DFT results

With LDA on rescaled PBEsol geometries, we obtain for the [011] step on the (100) surface of TiN in No. 225 (unreconstructed monolayer-high step on vicinal (5 -1 1) with 7.4 Å wide terraces, second most favorable edge termination in PBEsol at the midpoint of the chemical potential range, 3-fold Ti as its least coordinated atom, N-deficient by 0.5 atoms per step repeat compared with bulk plus terraces) (remark: the same calculation in r2SCAN+rVV10 missed its lab check) a ledge energy per edge period with μ at the mean of its pure-element bounds of 1482 meV, an E_step per unit length (μ midway between the pure-element limits) of 501.2 meV/Å, a step energy per repeat unit under Ti-rich conditions (Δμ_Ti = 0 relative to elemental Ti) of 393 meV and a step energy per repeat unit under N-rich conditions (Δμ_N = 0 relative to elemental N) of 2571 meV.

Calculations on the [-12-10] step on the (10-10) surface of Ru in No. 194 (monolayer-high step on the unreconstructed (40-41) vicinal surface, 16.9 Å wide terraces with closely spaced top two planes, PBEsol minimum-energy edge termination with 8-fold coordinated Ru as its least coordinated atom) with RPBE on rescaled PBEsol geometries (remark: the same calculation in r2SCAN+rVV10 missed its lab check) yield a ledge formation energy per edge repeat unit of 211 meV and a step line energy of 77.4 meV/Å.

With GGA-PBEsol, we obtain for a step running parallel to [011] on Al-terminated (100) terraces of RuAl in No. 221 (one-layer steps separated by 12.6 Å terraces on vicinal (6 -1 1), unreconstructed and stoichiometric, minimum-energy edge termination in PBEsol with chemical potentials halfway between their limits, edge atom with fewest neighbors is Al with 6) (remark: the same calculation in r2SCAN+rVV10 missed its lab check) a ledge formation energy per edge repeat unit of 1294 meV and a step line energy of 307.4 meV/Å.

With GGA-PBEsol, we obtain for the loosely packed step along the [11-2] direction on the (111) facet of Rh in No. 225 (one atomic layer in height, derived from (465) without reconstruction, steps separated by terraces of width 13.3 Å) (remark: the same calculation in r2SCAN+rVV10 missed its lab check) a ledge formation energy per edge repeat unit of 1084 meV and a step line energy of 234.4 meV/Å.

With RPBE on rescaled PBEsol geometries, we obtain for the step along [-111] on the (211) surface of Mo in Im-3m (unreconstructed, one layer high, from the vicinal (523) surface with terraces 11.1 Å wide) (remark: the same calculation in r2SCAN+rVV10 missed its lab check) a ledge formation energy per edge repeat unit of 174 meV and a step line energy of 63.1 meV/Å.

Calculations on a step running parallel to [010] on Al-terminated (100) terraces of NiAl in No. 221 (unreconstructed single-layer step, vicinal (401) surface, terrace width 11.4 Å, most stable edge termination in PBEsol at mid-range chemical potentials, lowest-coordinated atom 8-fold Al, deficit of 0.5 Al atoms per period relative to bulk plus terraces) with RPBE on rescaled PBEsol geometries (remark: the same calculation in r2SCAN+rVV10 missed its lab check; the unreconstructed terrace may be unstable against steps) yield a ledge energy per edge period with μ at the mean of its pure-element bounds of -86 meV, an E_step per unit length (μ midway between the pure-element limits) of -29.7 meV/Å, a step energy per repeat unit under Ni-rich conditions (Δμ_Ni = 0 relative to elemental Ni) of -409 meV and a step energy per repeat unit under Al-rich conditions (Δμ_Al = 0 relative to elemental Al) of 236 meV.

Calculations on the open step along [11-2] on the (111) surface of CoSi2 (fluorite structure, unreconstructed, terrace ending in a whole Si-Co-Si layer, one layer high, from the vicinal (132) surface with terraces 7.5 Å wide, lowest-energy edge termination in PBEsol at midway chemical potentials, whose least coordinated atom is Si with 5 neighbours, with 1 more Si atom per period than the crystal and its terraces would have) with LDA on rescaled PBEsol geometries (remark: the same calculation in r2SCAN+rVV10 missed its lab check) yield a ledge energy per edge period with μ at the mean of its pure-element bounds of 1418 meV, an E_step per unit length (μ midway between the pure-element limits) of 219.0 meV/Å, a step energy per repeat unit under Co-rich conditions (Δμ_Co = 0 relative to elemental Co) of 1880 meV and a step energy per repeat unit under Si-rich conditions (Δμ_Si = 0 relative to elemental Si) of 957 meV.

With r²SCAN+rVV10 on rescaled PBEsol geometries, we obtain for the densely packed, square-faceted A step on the (111) facet of NiSi2 (C1 (fluorite), unreconstructed, vicinal plane: (223), terrace: 15.4 Å wide with a complete Si-Ni-Si top layer, step: one layer high and stoichiometric, edge: most stable in PBEsol at the centre of the chemical potential window, lowest coordination number: 5 (silicon)) (remark: this method missed its lab check) a ledge formation energy per edge repeat unit of 715 meV and a step line energy of 188.2 meV/Å.

Calculations on the [001] step on the (110) surface of Cu in No. 225 (one atomic layer in height, derived from (210) without reconstruction, steps separated by terraces of width 3.8 Å) with LDA on rescaled PBEsol geometries (remark: the same calculation in r2SCAN+rVV10 missed its lab check) yield a ledge formation energy per edge repeat unit of 177 meV and a step line energy of 50.1 meV/Å.

With GGA-PBEsol, we obtain for the loosely packed step along the [1-100] direction on the (0001) facet of Co in No. 194 (unreconstructed monatomic steps, vicinal (11-28) surface, terrace width 4.9 Å, averaged over the two alternating steps) (remark: the same calculation in r2SCAN+rVV10 missed its lab check) a ledge formation energy per edge repeat unit of 914 meV and a step line energy of 215.0 meV/Å.

Calculations on the loosely packed step along the [11-2] direction on the (111) facet of Ir in No. 225 (one atomic layer in height, derived from (465) without reconstruction, steps separated by terraces of width 13.6 Å) with LDA on rescaled PBEsol geometries (remark: the same calculation in r2SCAN+rVV10 missed its lab check) yield a ledge formation energy per edge repeat unit of 1460 meV and a step line energy of 311.6 meV/Å.

Calculations on the [001] step on the (110) surface of MoSi2 (C11b structure, unreconstructed, one layer high, from the vicinal (320) surface with terraces 11.3 Å wide) with RPBE on rescaled PBEsol geometries (remark: the same calculation in r2SCAN+rVV10 missed its lab check) yield a ledge formation energy per edge repeat unit of 986 meV and a step line energy of 124.8 meV/Å.

With RPBE on rescaled PBEsol geometries, we obtain for B-steps, running along a close-packed direction with triangular microfacets, on the (111) surface of Ag in No. 225 (one atomic layer in height, derived from (775) without reconstruction, steps separated by terraces of width 15.7 Å) (remark: the same calculation in r2SCAN+rVV10 missed its lab check) a ledge formation energy per edge repeat unit of 151 meV and a step line energy of 50.7 meV/Å.

Calculations on the B step (close-packed, with a triangular microfacet) on the (111) surface of Al3Sc (L12 structure, unreconstructed, one layer high, from the vicinal (221) surface with terraces 8.3 Å wide, lowest-energy edge termination in PBEsol at midway chemical potentials, whose least coordinated atom is Sc with 7 neighbours, with 0.33 more Sc atoms per period than the crystal and its terraces would have) with LDA on rescaled PBEsol geometries (remark: the same calculation in r2SCAN+rVV10 missed its lab check) yield a ledge energy per edge period with μ at the mean of its pure-element bounds of 665 meV, an E_step per unit length (μ midway between the pure-element limits) of 116.5 meV/Å, a step energy per repeat unit under Al-rich conditions (Δμ_Al = 0 relative to elemental Al) of 997 meV and a step energy per repeat unit under Sc-rich conditions (Δμ_Sc = 0 relative to elemental Sc) of 333 meV.

With GGA-PBEsol, we obtain for the [001] step on the (110) surface of WSi2 (C11b structure, unreconstructed, one layer high, from the vicinal (530) surface with terraces 9.1 Å wide) (remark: the same calculation in r2SCAN+rVV10 missed its lab check) a ledge formation energy per edge repeat unit of 1121 meV and a step line energy of 143.3 meV/Å.

Calculations on the [1-11] step on the (110) surface of W in No. 229 (one atomic layer in height, derived from (5 4 -1) without reconstruction, steps separated by terraces of width 11.6 Å) with GGA-PBEsol (remark: the same calculation in r2SCAN+rVV10 missed its lab check) yield a ledge formation energy per edge repeat unit of 548 meV and a step line energy of 200.3 meV/Å.

Calculations on the [001] step on the (110) surface of Ta in No. 229 (one atomic layer in height, derived from (210) without reconstruction, steps separated by terraces of width 7.0 Å) with LDA on rescaled PBEsol geometries (remark: the same calculation in r2SCAN+rVV10 missed its lab check) yield a ledge formation energy per edge repeat unit of 540 meV and a step line energy of 165.8 meV/Å.

With GGA-PBEsol, we obtain for the [010] step on the (100) surface of Al in No. 225 (one atomic layer in height, derived from (401) without reconstruction, steps separated by terraces of width 8.0 Å) (remark: the same calculation in r2SCAN+rVV10 missed its lab check; not converged with the slab's thickness or the k-mesh) a ledge formation energy per edge repeat unit of 236 meV and a step line energy of 58.7 meV/Å.